formula; space group; method; result
Y-Ni-Pd compound Y3NiPd; #12; DFT (r2SCAN); "Y 4d projected DOS at the Fermi level (states/eV per Y atom) 0.92; Ni 3d projected DOS at the Fermi level (states/eV per Ni atom) 0.33; Pd 4d projected DOS at the Fermi level (states/eV per Pd atom) 0.11"
calcium gallium antimonide (CaGa2Sb2); #194; r2SCAN+rVV10; "Ca 3d projected DOS at the Fermi level (states/eV per Ca atom) 0.017; Ga 4s projected DOS at the Fermi level (states/eV per Ga atom) 0.024; Ga 4p projected DOS at the Fermi level (states/eV per Ga atom) 0.005; Sb 5s projected DOS at the Fermi level (states/eV per Sb atom) 0.003; Sb 5p projected DOS at the Fermi level (states/eV per Sb atom) 0.028"
samarium silver arsenide (SmAgAs2); #129; DFT (r2SCAN); "Sm 5d projected DOS at the Fermi level (states/eV per Sm atom) 0.13; Ag 4d projected DOS at the Fermi level (states/eV per Ag atom) 0.046; As 4s projected DOS at the Fermi level (states/eV per As atom) 0.022; As 4p projected DOS at the Fermi level (states/eV per As atom) 0.28"
holmium manganese telluride (Ho6MnTe2); #189; r2SCAN+rVV10; "Ho 5d projected DOS at the Fermi level (states/eV per Ho atom) 0.58; Mn 3d projected DOS at the Fermi level (states/eV per Mn atom) 0.26; Te 5s projected DOS at the Fermi level (states/eV per Te atom) 0.005; Te 5p projected DOS at the Fermi level (states/eV per Te atom) 0.037"
Hf-Cu-Ag compound HfCuAg; #129; DFT (r2SCAN); "Hf 5d projected DOS at the Fermi level (states/eV per Hf atom) 0.71; Cu 3d projected DOS at the Fermi level (states/eV per Cu atom) 0.064; Ag 4d projected DOS at the Fermi level (states/eV per Ag atom) 0.046"
titanium manganese palladium antimonide (Ti2MnPdSb2); #160; DFT (r2SCAN); "Ti 3d projected DOS at the Fermi level (states/eV per Ti atom) 0.57; Mn 3d projected DOS at the Fermi level (states/eV per Mn atom) 0.66; Pd 4d projected DOS at the Fermi level (states/eV per Pd atom) 0.060; Sb 5s projected DOS at the Fermi level (states/eV per Sb atom) 0.003; Sb 5p projected DOS at the Fermi level (states/eV per Sb atom) 0.065"
Zr3C2N; #15; DFT (r2SCAN); "Zr 4d projected DOS at the Fermi level (states/eV per Zr atom) 0.26; C 2p projected DOS at the Fermi level (states/eV per C atom) 0.13; N 2p projected DOS at the Fermi level (states/eV per N atom) 0.10"
strontium zinc platinum oxide (Sr2ZnPtO6); #87; DFT (r2SCAN); "Sr 4d projected DOS at the Fermi level (states/eV per Sr atom) 0.072; Zn 3d projected DOS at the Fermi level (states/eV per Zn atom) 0.041; Pt 5d projected DOS at the Fermi level (states/eV per Pt atom) 1.28; O 2p projected DOS at the Fermi level (states/eV per O atom) 0.39"
SrRh3Si2; P6/mmm; DFT (r2SCAN); "Sr 4d projected DOS at the Fermi level (states/eV per Sr atom) 0.13; Rh 4d projected DOS at the Fermi level (states/eV per Rh atom) 0.32; Si 3p projected DOS at the Fermi level (states/eV per Si atom) 0.23"
TaFr2Po3O12; #166; DFT (r2SCAN); "Ta 5d projected DOS at the Fermi level (states/eV per Ta atom) 0.12; Po 6p projected DOS at the Fermi level (states/eV per Po atom) 0.021; O 2p projected DOS at the Fermi level (states/eV per O atom) 0.18"
GaCrRhO6; P42nm; DFT (r2SCAN); "Ga 4s projected DOS at the Fermi level (states/eV per Ga atom) 0.007; Ga 4p projected DOS at the Fermi level (states/eV per Ga atom) 0.022; Cr 3d projected DOS at the Fermi level (states/eV per Cr atom) 0.68; Rh 4d projected DOS at the Fermi level (states/eV per Rh atom) 0.58; O 2p projected DOS at the Fermi level (states/eV per O atom) 0.19"
lithium silver chloride (Li2Ag2Cl5); #46; DFT (r2SCAN); "Ag 4d projected DOS at the Fermi level (states/eV per Ag atom) 0.86; Cl 3p projected DOS at the Fermi level (states/eV per Cl atom) 0.52"